{"formula": "Sc2Hf3B2C4", "sg": "Cmcm", "xc": "r²SCAN", "V/N [Å³/atom]": 12.3}